According to RPBE on r2SCAN geometries, one impact of a neutral 35 eV Ar atom on Si(100)-2×1 fully covered by Cl-Si-Si-Cl dimers (incident along the normal, on a line that passes 1.91 Å from Si 1.2 Å below the top and 0.14 Å from Si 2.5 Å below the top, slab at 0 K, at the moment of the greatest force on the projectile) (remark: not checked against measurements; one trajectory, not a mean) has a potential energy relative to the slab at rest and the projectile at infinity of 18.76 eV. At the RPBE on r2SCAN geometries level, one impact of a neutral 15 eV He atom on clean (100) surface of tungsten (incident along the normal, on a line that passes 1.45 Å from W at the top and 1.35 Å from W 1.5 Å below the top, slab at 0 K, at the moment of the greatest force on the projectile) (remark: not checked against measurements; one trajectory, not a mean) shows a potential energy relative to the slab at rest and the projectile at infinity of 13.32 eV. According to DFT (r2SCAN), one impact of a neutral 5 eV F atom on clean (110) surface of molybdenum (incident along the normal, aimed at a point 0.1 Å from the highest Mo atom, on a line that passes 0.10 Å from Mo at the top and 1.47 Å from Mo 2.1 Å below the top, slab at 0 K, at the moment of the greatest force on the projectile) (remark: not checked against measurements; one trajectory, not a mean) has a potential energy relative to the slab at rest and the projectile at infinity of 4.09 eV. According to PBEsol on r2SCAN geometries, one impact of a neutral 25 eV He atom on monolayer MoS2 (incident along the normal, aimed at a point 0.1 Å from the highest Mo atom, on a line that passes 1.77 Å from S at the top and 1.80 Å from S at the top, slab at 0 K, at the moment of the greatest force on the projectile) (remark: not checked against measurements; one trajectory, not a mean) has a potential energy relative to the slab at rest and the projectile at infinity of 23.37 eV. According to RPBE on r2SCAN geometries, one impact of a neutral 14.3 eV Xe atom on clean (111) surface of platinum (incident at 45° from the normal, on a line that passes 1.34 Å from Pt at the top and 1.03 Å from Pt at the top, slab at 0 K, at the moment of the greatest force on the projectile) (remark: not checked against measurements; one trajectory, not a mean) has a potential energy relative to the slab at rest and the projectile at infinity of 6.85 eV. According to PBEsol on r2SCAN geometries, one impact of a neutral 48 eV Ar atom on graphite(0001) (incident along the normal, on a line that passes 0.70 Å from C at the top and 0.72 Å from C at the top, slab at 0 K, at the moment of the greatest force on the projectile) (remark: not checked against measurements; one trajectory, not a mean) has a potential energy relative to the slab at rest and the projectile at infinity of 19.84 eV. According to DFT (r2SCAN), one impact of a neutral 50 eV Ar atom on bare monoclinic HfO2(-111) (incident along the normal, on a line that passes 0.83 Å from O 1.0 Å below the top and 1.46 Å from Hf 1.5 Å below the top, slab at 0 K, at the moment of the greatest force on the projectile) (remark: not checked against measurements; one trajectory, not a mean) has a potential energy relative to the slab at rest and the projectile at infinity of 22.60 eV. According to RPBE on r2SCAN geometries, one impact of a neutral 15 eV Ar atom on clean (111) surface of copper (incident along the normal, on a line that passes 0.71 Å from Cu at the top and 1.90 Å from Cu at the top, slab at 0 K, at the moment of the greatest force on the projectile) (remark: not checked against measurements; one trajectory, not a mean) has a potential energy relative to the slab at rest and the projectile at infinity of 9.93 eV. According to RPBE on r2SCAN geometries, one impact of a neutral 25 eV Ar atom on clean (100) surface of germanium with buckled dimers in a p(2×2) arrangement (incident along the normal, on a line that passes 0.78 Å from Ge 3.0 Å below the top and 1.28 Å from Ge 4.4 Å below the top, slab at 0 K, at the moment of the greatest force on the projectile) (remark: not checked against measurements; one trajectory, not a mean) has a potential energy relative to the slab at rest and the projectile at infinity of 13.97 eV.